Ga2Al4AsSb5 [P3m1]
functional: r2SCAN+SOC
harmonic mean of the directional hole effective masses: 0.124 m_0

monoclinic SbSO3F [P21/m]
functional: N12
harmonic mean of the directional hole effective masses: 1.814 m_0

Mg5HgSe4Te2 [P3m1]
functional: TASK
harmonic mean of the directional hole effective masses: 0.540 m_0

tetragonal AgScSiSe4 [I-4]
functional: WC
harmonic mean of the directional hole effective masses: 2.070 m_0

rhombohedral In2GaAl2Sb5 [R3m]
functional: r2SCAN+D3(BJ)-ATM
remark: doubtful: the gap is so narrow that the bands may be inverted
harmonic mean of the directional hole effective masses: 0.106 m_0

monoclinic MgHgZnSe3 [Cm]
functional: r2SCAN meta-GGA
harmonic mean of the directional hole effective masses: 0.307 m_0

tetragonal LiCd2InSe4 [I-42m]
functional: AM05
harmonic mean of the directional hole effective masses: 0.325 m_0

monoclinic C2I4S2 [P21/c]
functional: DFT-LDA
harmonic mean of the directional hole effective masses: 0.596 m_0